{"formula": "IrSnSe4", "sg": "C2/m", "case": "+1.6% biaxial strain in the (100) plane", "xc": "LDA", "density of states within about 0.2 eV of the Fermi energy [states/eV per atom]": 0.652}
{"formula": "Ta2Si3C5", "sg": "P3m1", "case": "-0.75% [0001] uniaxial strain", "xc": "PBEsol", "density of states within about 0.2 eV of the Fermi energy [states/eV per atom]": 0.297, "E(ε) − E(0) [meV atom⁻¹]": 0.692, "uniaxial stress (tension positive) [GPa]": -2.653}
{"formula": "Nb4InC2Se", "sg": "P-6m2", "xc": "vdW-DF-cx", "density of states within about 0.2 eV of the Fermi energy [states/eV per atom]": 0.415}
{"formula": "Rh3Cu", "sg": "P4/mmm", "case": "using the Ag3Cu cell parameters", "xc": "LDA", "density of states within about 0.2 eV of the Fermi energy [states/eV per atom]": 1.340}